Simulation summary

Calculations on K3NaO2 (Ibam) with hybrid DFT (HSE06) yield an E_form of -0.99 eV atom⁻¹.
With DFT (r2SCAN), we obtain for tetragonal TiNi2Al5 (P4/mmm) an E_form of -0.52 eV atom⁻¹.